Computed values

formula  case  method  remark  result
electron-impact dissociative attachment of VF4 gas forming VF3 and F⁻  -  r2SCAN-D4//ωB97X-D3(BJ)  not checked against measurements; a structure keeps a stray imaginary mode  minimum energy thermochemically required for the reaction at 0 K 1.77 eV
β-Si3N4(0001) with NH2 and NH coverages of 6.0 and 6.0 nm⁻²  band of the bend of NH bonded to two Si (the 4th highest in wavenumber of 4 such; one mode per cell) at the reacting site after the step N-HfCl3* + NH3 → N-HfCl2(NH2)* + HCl (earlier: HfCl4 binds at N-H and loses Cl as HCl), cell covering 1.5 square nanometres  rev-vdW-DF2  such values missed their lab check in r2SCAN+rVV10; the product may have lower forms; less sure, as it couples to atoms that were held  vibrational frequency in the harmonic approximation 698 1/cm
hydroxylated m-ZrO2(-111) with 4.5 bridging OH/nm²  reaction O-H* + Ru(EtCp)2 → O-Ru(EtCp)* + EtCpH (Ru(EtCp)2 = bis(ethylcyclopentadienyl)ruthenium) at a full inhibitor layer of butanethiol (bound by BuSH + OH* → C4H9S* + H2O; 3.0 per nm²), less one molecule per cell,, 1.33 nm² slab cell, gas phase at 10 Pa  transition-state theory on r2SCAN+rVV10  not checked against measurements; from a constrained structure, not a true saddle; other bonds change too; with estimated vibrations  log10 of the net rate per site in s⁻¹ at 150 °C, ignoring competing reactions -20.5; log10 of the net rate per site in s⁻¹ at 250 °C, ignoring competing reactions -16.9; log10 of the net rate per site in s⁻¹ at 350 °C, ignoring competing reactions -14.5
a-SiOCN (11 at.% H, Si40O40N18C10H14 supercell)  reaction Si-N + H2O → Si-OH + H-N of one molecule with one Si-N bond, for one 1.73 Å Si–N bond chosen for a low-energy transition state, attacked Si bonded to 2 O, 1 N and 1 C, leaving N bonded to 3 Si at 107° and 135° to that bond  r2SCAN on r2SCAN+rVV10 geometries  the same calculation in r2SCAN+rVV10 missed its lab check on reaction energies; the glass is a bond-switching model; the attacked bond doesn't fully break  overall reaction energy from the free gas molecule and guest-free glass to the product (negative if downhill) 0.42 eV
the reaction MoO2Cl2* → MoO2Cl* + Cl* on Mo(321) precovered with 10.8 H per nm²  1.11 nm² cell  optB88-vdW//rev-vdW-DF2  the same calculation in rev-vdW-DF2 missed its lab check on clean surfaces' barriers; the layer rearranges into a higher form than its reference, and a lower one may exist; the top lies below the separated reactants or products  transition-state energy relative to the gas-phase reactant -4.29 eV
bare Co(0001)  HfCl4 adsorbed on a full inhibitor layer of butanal (bound by butanal → C4H7O* + ½ H2; 6.1 per nm²), less one molecule per cell,, 1.47 nm² cell  optB88-vdW//r2SCAN+rVV10  not checked against measurements; the reference layer relaxed to a lower form  energy of molecular adsorption, with negative values meaning bound -0.31 eV
reaction NiF3(g) + e⁻ → NiF2⁺(g) + F(g) + 2e⁻  -  CCSD(T)//ωB97X-D3(BJ)  not checked against measurements  minimum energy thermochemically required for the reaction at 0 K 14.04 eV
gas-phase dissociation Mo(PhEt)(CO)2⁺ → Mo(PhEt)(CO) + CO⁺  PhEt: ethylbenzene  ωB97M-V//ωB97X-D3(BJ)  not checked against measurements  D(0 K) 9.61 eV
InGaZnO4 quenched into the amorphous state at 270 K ps⁻¹  O atom (bonded to 3 In; 2.79 Å from the defect) at an O vacancy holding two H (charge +2; as one H on metal and a hydroxyl; the missing O was bonded to 2 In, 1 Ga and 1 Zn; nearest metals Ga at 1.7 Å, Zn at 2.2 Å, In at 2.3 Å, In at 2.3 Å and In at 3.7 Å)  LAK on r2SCAN geometries  such values missed their lab check; a learned potential made the glass  ¹⁷O C_Q -3.79 MHz
hydrogen-passivated Si(100)-2×1 surface with a single H on every dimer atom  F atom (bonded to Si of the surface; one of 2 alike) of reacted SF4 (split into F2S (on Si) and 2 × F (on Si)), θ = 0.85 nm⁻²  HSE06 ΔSCF on r2SCAN+rVV10 geometries  not checked against measurements; other products may be lower  F 1s core-electron binding energy (CEBE) shift referenced to the mean CEBE of the inequivalent F atoms attached to S in an isolated SF4 molecule -3.80 eV
amorphous InGaZnO_x (In/Ga/Zn molar ratio 2/2/1)  O atom (neighbours Ga at 1.86 Å (which has 4 O), Ga at 1.88 Å (4 O), In at 2.18 Å (5 O)), no defects, quench #6  r2SCAN  not checked against measurements; a learned potential made the glass  initial-state O 1s core-level binding energy shift relative to the O average in the defect-free film 0.08 eV
2nd intermediate in Si-O cleavage with HF2⁻(aq) as the etching species and the Si(OSiH3)3-OH cluster standing in for SiO2  3 further explicit waters, etchant at 1 mol/L, associative path; at this point: adduct  ωB97M-V/SMD//B3LYP-D4  -  Wiberg bond order between the central Si and the leaving O 0.47; IAO net charge q(Si) of the central atom 1.90 e; partial charge on the leaving oxygen from intrinsic atomic orbital analysis -0.75 e; Wiberg bond order of the new Si–F bond 0.46